First-principles data

Crystal	Symmetry	Theory	Remark	Alloy formation enthalpy from the P21/m parent compounds BiSeI and BiSeBr [meV/atom]
monoclinic Bi$_2$Se$_2$IBr	Pm	vdW-DF-cx	doubtful: it includes the strain energy of another functional's geometry	0.206